Task: estimate the TASK result for O interstitial near the amorphous Al$_{2}$O$_{3}$/amorphous SiO$_{2}$ interface (0.3 Å into the amorphous SiO2 from interface 2, bonded to 1 Al + 1 O + 1 Si at charge 0, bonded to 3 Al at charge -2) (remark: one site in one model; shallow levels aren't counted; its depth differs with its charge).
Answer: stable charge state at the VBM of amorphous Al$_{2}$O$_{3}$ 0.00 e and defect charge state with the Fermi level at the conduction band edge of amorphous Al$_{2}$O$_{3}$ -2 e